Simulation summary

- Ge [Fd-3m], Ag on Ge's site at the perfect screw dislocation, Burgers vector 1/2⟨110⟩, line along ⟨110⟩, core structure: glide set, reconstructed with a double period, one defect per 16.1 Å of line: HSE06 on r2SCAN geometries (remark: the same calculation in r2SCAN missed its lab check in Si; an electronic state is unsure) binding energy to the dislocation (positive = attractive) at a Fermi level 0.17 eV above the VBM 1.58 eV, binding energy to the dislocation (positive = attractive) at a Fermi level 0.42 eV above the VBM 1.54 eV
- the intermediate in the aqueous cleavage of the Si-H bond of SiH2(SiH3)-H (a cluster model of silicon) by OH⁻ with N(CH3)4⁺, 3 further explicit waters, etchant at 1 mol/L, its parts already together, associative path; at this point: adduct: ωB97M-V/SMD//B3LYP-D4 Wiberg bond order between the central Si and the leaving H 0.76, IAO-derived charge of the silicon center 0.54 e, leaving-hydrogen IAO charge -0.30 e, Si–O Wiberg index for the newly created bond 0.36